Calculated properties

We ran DFT (r2SCAN) on Ir2RhSc4 in R-3m and found that its absorption cross section per particle volume (C_abs/V) for a small sphere immersed in water, 400 to 700 nm is 18 μm²/μm³ and its absorption cross section per particle volume (C_abs/V) for a small sphere immersed in water, 700 to 1350 nm is 4.7 μm²/μm³.